crystal, system, functional, remark, ΔE relative to the polar Pca2_1 film [meV per formula unit]
"o-HfO2 (Pca2₁, polar)", "clamped to the polar phase's (101) plane at -1% biaxial strain, in its own lowest orientation", GGA-PBEsol, not checked against measurements, 0.0